Calculated properties

According to PET-OMAD-S (machine-learned potential), monoclinic BaPO3 (space group No. 14) (uniaxial strain ε = +3% along [100]) has a strain energy per atom of 1.988 meV atom⁻¹ and an axial stress under uniaxial loading (tensile positive) of 1.235 GPa.
According to MACE-MPA-0 (machine-learned potential), monoclinic AlIn5As6 (space group No. 8) (-3% [010] uniaxial strain, lateral dimensions fixed) has a strain energy per atom of 7.863 meV atom⁻¹ and an axial stress under uniaxial loading (tensile positive) of -3.015 GPa.
At the PBEsol+D3(BJ) level, monoclinic As3Sb (space group No. 6) (+1.6% [001] uniaxial strain, lateral dimensions fixed) shows a strain energy per atom of 3.107 meV atom⁻¹ and an axial stress under uniaxial loading (tensile positive) of 2.532 GPa.
At the PBE+D3(BJ) level, rhombohedral ordered GaTe0.5Se0.5 (space group No. 160) (uniaxial strain ε = +1.5% along [1-100]) shows a strain energy per atom of 1.322 meV atom⁻¹ and an axial stress under uniaxial loading (tensile positive) of 1.034 GPa.
According to MEAM (force field), C (space group Fd-3m) (+3.6% shear strain between [110] and [001]) has a strain energy per atom of 10.42 meV atom⁻¹ and a σ_shear of 16.48 GPa.
According to DFT-r2SCAN, monoclinic Sn3Ge2SiN8 (space group No. 6) ((001) biaxial strain, ε = +1%) has a strain energy per atom of 1.972 meV atom⁻¹ and an average in-plane normal stress (+ tensile, − compressive) of 2.421 GPa.
At the PET-OMat-S (machine-learned potential) level, monoclinic lead(II) sulfite (space group No. 11) (uniaxial strain ε = +1% along [001]) shows a strain energy per atom of 0.187 meV atom⁻¹ and an axial stress under uniaxial loading (tensile positive) of 0.382 GPa.
At the vdW-DF-cx level, LiLaPbP2 (space group Pmmm) (-2.25% biaxial strain in the (001) plane, other dimensions held) (remark: doubtful) shows a strain energy per atom of 12.08 meV atom⁻¹.
According to PET-OMAD-S (machine-learned potential), cubic ordered Sn0.875Ge0.125 (space group No. 215) ((110) biaxial strain, ε = +0.75%) has a strain energy per atom of 0.820 meV atom⁻¹ and an average in-plane normal stress (+ tensile, − compressive) of 0.539 GPa.
At the DFT-PBEsol level, a two-dimensional crystal of ordered In0.5Ga0.5Se (-0.75% in-plane biaxial strain) shows a strain energy per atom of 1.147 meV atom⁻¹ and a mean in-plane stress (σ_xx + σ_yy)/2 (negative in compression) of -0.629 N/m.
At the SevenNet-0 (machine-learned potential) level, monoclinic titanium orthosilicate (space group No. 3) (-3.6% [010] uniaxial strain, lateral dimensions fixed) shows a strain energy per atom of 7.056 meV atom⁻¹ and an axial stress under uniaxial loading (tensile positive) of -3.425 GPa.
According to PET-OMat-S (machine-learned potential), orthorhombic TbNi4Si (space group No. 65) ((001) biaxial strain, ε = +1%) has a strain energy per atom of 2.160 meV atom⁻¹ and an average in-plane normal stress (+ tensile, − compressive) of 2.474 GPa.
According to DFT-PBEsol, hexagonal ZrBeSi (space group No. 194) ((10-10) biaxial strain, ε = -1.5%) has a strain energy per atom of 6.395 meV atom⁻¹ and an average in-plane normal stress (+ tensile, − compressive) of -4.999 GPa.
According to PET-OMAD-S (machine-learned potential), monoclinic ordered Sn0.5Si0.5O2 (space group No. 14) (+2% [100] uniaxial strain, lateral dimensions fixed) has a strain energy per atom of 4.247 meV atom⁻¹ and an axial stress under uniaxial loading (tensile positive) of 6.813 GPa.
At the DFT-PBEsol level, Föppl-structure lithium peroxide (+1.6% [11-20] uniaxial strain, lateral dimensions fixed) shows a strain energy per atom of 1.052 meV atom⁻¹ and an axial stress under uniaxial loading (tensile positive) of 2.521 GPa.
According to PET-OMat-S (machine-learned potential), cubic ordered GaP0.875As0.125 (space group No. 216) (+2.25% biaxial (111) strain at constant perpendicular cell length) has a strain energy per atom of 11.78 meV atom⁻¹ and an average in-plane normal stress (+ tensile, − compressive) of 3.742 GPa.
According to vdW-DF, tetragonal zirconium oxide ((001) biaxial strain, ε = +3.6%) has a strain energy per atom of 45.42 meV atom⁻¹ and an average in-plane normal stress (+ tensile, − compressive) of 15.94 GPa.
At the DFT-PBEsol level, zincblende aluminium phosphide (space group No. 216) (+2% biaxial (001) strain at constant perpendicular cell length) shows a strain energy per atom of 9.513 meV atom⁻¹ and an average in-plane normal stress (+ tensile, − compressive) of 3.580 GPa.
At the DFT-PBEsol level, tetragonal BaPbZr2O6 (space group No. 123) (uniaxial strain ε = +3% along [110]) shows a strain energy per atom of 8.248 meV atom⁻¹ and an axial stress under uniaxial loading (tensile positive) of 6.273 GPa.
According to PET-MAD-S 1.6 (machine-learned potential), rhombohedral Na2HCl (space group No. 166) ((0001) biaxial strain, ε = +3%) has a strain energy per atom of 5.172 meV atom⁻¹ and an average in-plane normal stress (+ tensile, − compressive) of 1.415 GPa.
According to PET-MAD-S 1.6 (machine-learned potential), rhombohedral CdHgSSe (space group No. 160) ((0001) biaxial strain, ε = -2%) has a strain energy per atom of 5.913 meV atom⁻¹ and an average in-plane normal stress (+ tensile, − compressive) of -1.713 GPa.
At the CHGNet 0.3.0 (machine-learned potential) level, a two-dimensional crystal of SbVN2Cl2 (+0.8% in-plane biaxial strain) shows a strain energy per atom of 0.800 meV atom⁻¹ and a mean in-plane stress (σ_xx + σ_yy)/2 (negative in compression) of 0.908 N/m.
According to DFT-PBEsol, monoclinic Li2CdSiO4 (space group No. 12) ((001) biaxial strain, ε = +2.4%) has a strain energy per atom of 6.803 meV atom⁻¹ and an average in-plane normal stress (+ tensile, − compressive) of 4.794 GPa.
At the MACE-MPA-0 (machine-learned potential) level, R-phase BFO ((0001) biaxial strain, ε = -2.25%) shows a strain energy per atom of 12.25 meV atom⁻¹ and an average in-plane normal stress (+ tensile, − compressive) of -6.647 GPa.